DFT results

compound & system & method & remark & result \\
\hline
(3NH$_2$ + NH$_3$)/AlN(0001) with one adsorbate on each top-layer Al & Al atom (bonded to 3 Cl, and to 3 N of the surface) of intact adsorbed AlCl3, coverage 1.00 per nm² & PBEsol ΔSCF on r2SCAN+rVV10 geometries & its lab check passed, but had no case like this; the slab has an unscreened polarization field; the slab's own field lowers the top's lines by roughly 0.55 eV against the substrate's & Al 2p3/2 relative binding energy (substrate line set to zero) 0.11 eV \\
clean NiAl(110) & surface Al atom (bonded to 6 Ni and 4 Al, and to F of the adsorbate; 0.1 Å above the adsorbate-free surface's top heavy atom; Al-Ni 2.46 to 2.65 Å, Al-Al 2.75 to 2.99 Å, Al-adsorbate F 1.87 Å; one of 2 alike) beside reacted SF6 (split into F3S (on Ni) and 3 × F (on Al)), coverage 1.08 per nm² & PBEsol ΔSCF on r2SCAN+rVV10 geometries & its lab check passed, but had no case like this; other products may be lower & Al 2p3/2 relative binding energy (substrate line set to zero) 0.45 eV \\
bare α-Al2O3(0001) & surface Al atom (bonded to 3 O, and to O of the adsorbate; 0.3 Å above the adsorbate-free surface's top heavy atom) beside intact adsorbed EtCOOH, coverage 0.73 per nm² & PBEsol ΔSCF on r2SCAN+rVV10 geometries & at best metastable, as a reacted form is lower & Al 2p3/2 relative binding energy (substrate line set to zero) -0.01 eV \\
clean RuAl(110) & surface Al atom (bonded to 6 Ru and 4 Al, and to Cl of the adsorbate; 0.1 Å below the adsorbate-free surface's top heavy atom) beside reacted TaCl5 (split into Cl4Ta (on Al and Ru) and Cl (on Al and Ru)), coverage 1.00 per nm² & RPBE ΔSCF on r2SCAN+rVV10 geometries & its lab check passed, but had no case like this; other products may be lower & Al 2p3/2 relative binding energy (substrate line set to zero) 0.73 eV \\
OH-terminated α-cristobalite SiO$_2$(101) bearing 4.9 single Si–OH groups per square nanometer & Al atom (bonded to 3 O, and to O of the surface) of intact adsorbed Al(OiPr)3, coverage 0.61 per nm² & r2SCAN ΔSCF on r2SCAN+rVV10 geometries & not checked against measurements & core-level Al 2p3/2 binding-energy shift (relative to Al bonded to 3 O in gaseous Al(OiPr)3) -0.37 eV; initial-state part of the Al 2p3/2 shift (relative to Al bonded to 3 O in gaseous Al(OiPr)3) 0.24 eV; final-state (screening) part of the Al 2p3/2 shift (relative to Al bonded to 3 O in gaseous Al(OiPr)3) -0.61 eV \\